Calculated properties

Crystal; Space group; System; Theory; Remark; Result
HfTiNb2Ge2; I4mm; (100) surface, 3.8 Å film; DFT (r2SCAN); -; "mean nearest-neighbor separation 2.627 Å; geometric slab thickness excluding atomic radii 2.136 Å; shortest interatomic distance 2.497 Å"
ScCoH3; Cmcm; (100) surface, 5.2 Å film; DFT (r2SCAN); -; "density of states N(E) averaged over approximately EF ± 0.2 eV 0.203 states/eV per atom; degree of spin polarisation around EF 23.33 %; largest atomic spin magnetic moment 1.372 μ_B"
bixbyite indium oxide; Ia-3, no. 206; beryllium-on-indium substitution (Be_In) (site 2 of 2), 1 out of 16; hybrid DFT (HSE06); -; "calculated energy of the lowest unoccupied state relative to the highest occupied state 1.774 eV; net spin magnetization integrated over the cell 1 μ_B; largest atomic spin magnetic moment 0.787 μ_B"
Ge3P4; P-43m, no. 215; indium-on-germanium substitution (In_Ge), 1 out of 24; DFT (PBEsol); -; substitutional energy 0.5 eV
CaBi2O4(010) surface; Fdd2, no. 43; 8.9-Å-thick slab; HISS+SOC; doubtful: it includes the strain energy of another functional's geometry; surface energy σ 0.3 J/m^2
Pt3In8Ga; Pm-3m, no. 221; cobalt-on-platinum substitution (Co_Pt), 1 out of 6; hybrid DFT (HSE06); -; substitutional energy 2.7 eV
BaPbCl4(101) surface; P4/mmm, no. 123; 12.2-Å-thick slab; hybrid DFT (HSE06); -; ionization energy 7.7 eV
ScAg2Zn(110) surface; P4mm, no. 99; 11.7-Å-thick slab; hybrid DFT (HSE06); -; work function Φ 4.0 eV